With r2SCAN+rVV10, we obtain for the band of the bend of CH bonded to two C and two Mo (mixed with the C-C stretch of CH bonded to two C and Mo; the highest in wavenumber of 7 such; one mode per cell) at the reacting site after the step RuCp2 → Ru(C5H5)* + C5H5* on bare Mo(110) surface (supercell cross-section 1.1 nm²) (remark: the product may have lower forms) a portion of the band attributable to the stated motion of 69 %.

With r2SCAN+rVV10, we obtain for the band of the antisymmetric Hf-N stretch of NH2 bonded to Hf (2 modes per cell) at the reacting site after the step N-HfCl(NH2)2* + NH3 → N-Hf(NH2)3* + HCl (earlier: HfCl4 binds at N-H and loses Cl as HCl, then NH3 replaces the grafted group's Cl with NH2, releasing HCl (twice)) on (0001)-oriented β-Si3N4 with 6.0 NH2 and 6.0 NH surface species per nm² (supercell cross-section 1.5 nm²) (remark: the product may have lower forms; less sure, as it couples to atoms that were held) a portion of the band attributable to the stated motion of 63 %.